optB88-vdW//rev-vdW-DF2 run on CHCH2CH2C* dissociation to CCH2CH2C* + H* at the (0001) surface of ruthenium (remark: the same calculation in rev-vdW-DF2 missed its lab check) finished: activation barrier relative to the adsorbed reactant = 0.13 eV
RPBE//rev-vdW-DF2 run on CH adsorbed on Ru/Si-terminated CsCl-type RuSi(110), A = 0.97 nm² (remark: not checked against measurements) finished: average formation energy per adsorbate at a coverage of 1.0 nm⁻², relative to gas-phase CH4 and H2 = 2.04 eV, average formation energy per adsorbate at a coverage of 4.1 nm⁻², relative to gas-phase CH4 and H2 = 1.90 eV, average formation energy per adsorbate at a coverage of 6.2 nm⁻², relative to gas-phase CH4 and H2 = 1.90 eV, average formation energy per adsorbate at a coverage of 8.2 nm⁻², relative to gas-phase CH4 and H2 = 1.99 eV, average formation energy per adsorbate at a coverage of 9.3 nm⁻², relative to gas-phase CH4 and H2 = 2.06 eV, average formation energy per adsorbate at a coverage of 10.3 nm⁻², relative to gas-phase CH4 and H2 = 2.12 eV
DFT-r2SCAN run on amorphous In-Ga-Zn-O (In:Ga:Zn = 3:1:1), O atom (bonded to 2 In and 2 Ga; 2.57 Å from the defect) at an O vacancy (charge +2; the missing O was bonded to 4 In; nearest metals In at 2.4 Å, Ga at 2.4 Å, In at 2.6 Å, In at 2.7 Å and In at 2.7 Å) (remark: not checked against measurements; a learned potential made the glass; the structure isn't a minimum in HSE06; without the cell's charged background, about 0.2 eV higher per unit of positive charge; with the core hole its sign may differ) finished: initial-state ΔBE(O 1s) vs. the O mean in the defect-free film = 0.46 eV, O 1s binding energy shift in the initial-state approximation, relative to the same atom without the defect = 0.35 eV
DFT-r2SCAN run on melt-quenched amorphous InGaZnO4 (quench rate 270 K/ps), O atom (bonded to 2 In and 1 Ga; 2.99 Å from the defect) at an O vacancy holding one H (charge +1; as H on metal; the missing O was bonded to 2 In and 1 Zn; nearest metals Zn at 1.9 Å, In at 2.1 Å, In at 2.3 Å, Ga at 3.2 Å and Ga at 3.3 Å) (remark: such values missed their lab check; a learned potential made the glass) finished: electric quadrupole coupling constant C_Q of the O-17 nucleus = 5.25 MHz, asymmetry parameter of the nuclear quadrupole interaction = 0.42
ωB97M-V with measured sublimation enthalpies and rev-vdW-DF2's formation energy of the solid run on the reaction Cu(P(CH3)3)Cp(g) + 3 AlH3(N(CH3)3)(g) → CuAl2(s) + AlCp(g) + 3 N(CH3)3(g) + P(CH3)3(g) + 9/2 H2(g) (remark: this method missed its lab check) finished: heat of reaction at 298 K (ΔH) = 0.35 eV
DD-r2SCAN run on 2H-AlN, hafnium atom occupying an aluminum lattice site neighboring an aluminum vacancy, charge-state-specific ground-state geometry (remark: not checked against measurements) finished: algebraically smallest eigenvalue of Pij, the elastic dipole tensor, in the 0 charge state (positive if the crystal expands) = 2.7 eV, P2 (q = 0), elastic dipole tensor eigenvalue with P1 ≤ P2 ≤ P3 (positive for expansion) = 19.6 eV, maximum eigenvalue of the elastic dipole tensor Pij for q = 0 (positive = expansive) = 19.7 eV
DD-r2SCAN run on zinc-blende SiGe (F-43m), Sb on Si's site, an ordered alloy, in its lowest form at each charge (remark: not checked against measurements) finished: triply degenerate eigenvalue of the elastic dipole tensor (q = +1, EF = Ev, > 0 for dilatation of the crystal) = 7.4 eV
optB88-vdW//r2SCAN+rVV10 run on TiN (100), bare, MoF6 adsorbed on a full inhibitor layer of acetic acid (bound by AcOH → C2H3O2* + ½ H2; 5.6 per nm²), supercell area of 1.78 nm² (remark: not checked against measurements; its electronic state is in doubt; the adsorbed precursor is ionized, so this holds only at about one per cell) finished: adsorption energy of the intact molecule, negative when bound = -1.64 eV
PBE0-D3(BJ)//ωB97X-D3(BJ) run on gas-phase negative ion formation via e⁻ + TiClBr2 → TiClBr⁻ + Br (remark: not checked against measurements; a ground state's spin is unsure) finished: 0 K thermochemical limit for the reaction = 2.37 eV
DFT-r2SCAN run on CsCl-type NiAl(110) / 4 atomic planes of bcc W(110) / CsCl-type NiAl(110) junction, bottom/middle/top, surface cell ratio 4:6:4, ε_max = 2.9%, in-plane rotation of close-packed rows between adjacent crystals 16° (lower interface), 16° (upper interface) (remark: this method missed its lab check; an idealized interface) finished: work of adhesion Wad between the W layer and the top NiAl layer = 4.06 J m-2
PBE0-D3(BJ)/SMD//B3LYP-D4 with no outer waters run on aqueous half-reaction [SnF4(OH)2]²⁻ + 2 H⁺ + 2 e⁻ ⇌ [SnF4]²⁻ + 2 H2O (remark: the same calculation in ωB97M-V/SMD missed its lab check; the method's mean absolute error on like measurements is 0.38 V) finished: standard reduction potential E° versus the standard hydrogen electrode = -0.01 V
scalar-relativistic PBE0 run on isolated neutral Re–Re atom pair, lowest state found, impact parameter b = 0, vs. Ecm (remark: not checked against measurements) finished: minimum approach distance at an energy of 300 eV = 0.984 Å, minimum approach distance at an energy of 1000 eV = 0.761 Å, minimum approach distance at an energy of 3000 eV = 0.580 Å